First-principles data

Ga1 Ni2 Pd1 (P4/mmm), at the lattice parameters of PdNi₂Al | DFT-PBEsol | calculated VBM–CBM gap: 0.00 eV
Ga1 In2 Te3 (P-3m1), biaxially strained by +2% in the (0001) plane | DFT-r2SCAN | volume per atom: 29.1 Å³ per atom
Ag1 Cd3 Ir2 (P4/mmm) | revTPSS | N(E) within ~0.4 eV of EF: 0.506 states/eV per atom
B1 In1 Sb2 (P-4m2), +1.6% strain along the [001] axis, no transverse cell relaxation | DFT-PBEsol | ⟨dNN⟩: 2.475 Å | minimum first-shell coordination distance d_min of In: 2.776 Å | longest In bond length in the first coordination shell: 2.776 Å
Cd3Zn2S4Se (R3m), -1.5% uniaxial strain along [11-20] | AM05 | volume per atom: 23.2 Å³ per atom
TiMoSi2 (Pmm2) | DFT-PBEsol | lowest q = 0 optical phonon frequency ν_opt (minus sign if imaginary): 183.3 cm⁻¹ | λe-ph: 0.407 | electron mean free path at 300 K: 6.855 nm
ZrCu2Ga (Fm-3m) | HISS+SOC | N(E) within ~0.2 eV of EF: 0.222 states/eV per atom | avg. Fermi velocity vF: 9.899 10⁵ m/s
Ca2 Mg1 Te3 (Immm) | DFT-r2SCAN | a: 4.393 Å | length of lattice vector b: 6.294 Å | lattice constant c: 13.22 Å | density: 4.426 g/cc | ⟨dNN⟩: 3.068 Å | average distance from Te to its 6 nearest neighbors: 3.125 Å
Al2 As1 In2 P1 Sb2 (Cm), -1.5% axial strain in the [100] direction | HISS | calculated minimum direct band gap: 0.829 eV | E(ε) − E(0): 2.157 meV/atom | longitudinal stress in uniaxial tension (+) or compression (−): -1.671 GPa
C1 Cu1 Ir1 La2 (P4/mmm) | HISS | calculated VBM–CBM gap: 0.00 eV
Sc4HfTiIn6 (I4/mmm) | DFT-r2SCAN (remark: doubtful: two programs disagree under PBEsol) | N(E) within ~0.4 eV of EF: 0.579 states/eV per atom
Al6 As5 Sb1 (C222) | GFN1-xTB (tight binding) (remark: without LO-TO splitting) | highest phonon wavenumber at q = 0 (without LO–TO splitting): 370 cm⁻¹
Nb3V3Ir2 (R32) | DFT-HSE06 | N(E) within ~0.4 eV of EF: 0.475 states/eV per atom | maximum phonon frequency at Γ (simulation cell): 341.5 cm⁻¹ | formation energy referenced to the Pm-3n phases of Nb₃Ir and V₃Ir: 50.09 meV/atom
V2TiO5 (Cmcm), on the lattice of Al2TiO5 | DFT-r2SCAN | net spin moment: 0.50 μ_B/atom
Al1 Ga1 Nb1 Ti1 (Pmmm), biaxially strained by -2% in the (100) plane | r²SCAN+SOC | volume per atom: 15.8 Å³ per atom
MoNi5 (Cmmm) | DFT-HSE06 | N(E) within ~0.2 eV of EF: 0.452 states/eV per atom